Simulation summary

| Crystal | System | Theory | Remark | Reactive adsorption energy from the gas (negative if exothermic) [eV] |
|---|---|---|---|---|
| CF₂ adsorbed on OH-terminated Si(111), with one OH on each top Si atom | coverage 0.87 per nm², reacted: its C on 2 Si, inserted into a surface bond, and in the surface 1 Si-Si bond opened | rev-vdW-DF2//r²SCAN+rVV10 | not checked against measurements; an idealized termination; other products may be lower | -1.49 |